{"formula": "SiClI* on Co/Si-terminated CoSi(100)", "xc": "rev-vdW-DF2", "Si-I bond length within the adsorbate [Å]": 2.94}
{"formula": "SiIN(C(CH3)(NCH(CH3)2))(CH(CH3)2)* on CoSi2(111) (Si termination)", "xc": "rev-vdW-DF2", "Si-I bond length within the adsorbate [Å]": 2.53}
{"formula": "SiIN(C(CH3)(NCH3))(CH3) adsorbed on Ru/Si-terminated CsCl-type RuSi(110)", "xc": "rev-vdW-DF2", "Si-I bond length within the adsorbate [Å]": 2.56}
{"formula": "SiIOCH3 on Si-terminated TaSi2(10-12)", "xc": "rev-vdW-DF2", "remark": "a pose with a barely broken bond is lower; some starts fell apart, so it may be short-lived", "Si-I bond length within the adsorbate [Å]": 2.51}
{"formula": "SiICH3 on Si-terminated NbSi2(10-12)", "xc": "rev-vdW-DF2", "remark": "some starts fell apart, so it may be short-lived", "Si-I bond length within the adsorbate [Å]": 2.90}